According to vdW-DF2, the (111) face of L12 Co$_{3}$V (10.0 Å thin film) (remark: doubtful) has a DOS within ~0.2 eV of E$_{F}$ of 1.082 states/eV per atom, a degree of spin polarisation around E$_{F}$ of -39.67 % and a highest spin magnetic moment among all atomic sites of 1.071 μ_B.

At the rVV10 level, monoclinic B$_{2}$F$_{8}$Mg (space group C2/m, no. 12) shows a lowest optical phonon frequency at Γ (imaginary shown as negative) of 37.50 cm⁻¹.

According to MACE-MPA-0 (machine-learned potential), the (100) face of tetragonal AuCuSn (space group I4/mmm, no. 139) (4.1 Å thin film) has a specific surface energy of 0.67 J m⁻².

At the HSE06 level, the (100) face of tetragonal BaPt$_{4}$Si$_{4}$ (space group I4/m, no. 87) (4.2 Å thin film) (remark: doubtful: it includes the strain energy of another functional's geometry) shows a specific surface energy of 1.23 J m⁻².

According to PBEsol, Pt substituting for Cu (site 1 of 3) in PdCu5 (space group Cmmm) (1 in 30) has a DOS within ~0.4 eV of E$_{F}$ of 0.338 states/eV per atom.

At the HSEsol level, the (110) face of tetragonal NbPd$_{3}$Zn$_{2}$ (space group P4/mmm, no. 123) (4.0 Å thin film) (remark: doubtful: it includes the strain energy of another functional's geometry) shows a specific surface energy of 1.92 J m⁻².

According to HISS+SOC, the (100) face of orthorhombic BrNZn$_{2}$ (space group Pna2$_{1}$, no. 33) (12.4 Å thin film) has an IP of 6.73 eV.

According to PBEsol, the (110) face of tetragonal HfZnZr$_{4}$ (space group P4/mmm, no. 123) (6.6 Å thin film) has a specific surface energy of 1.68 J m⁻².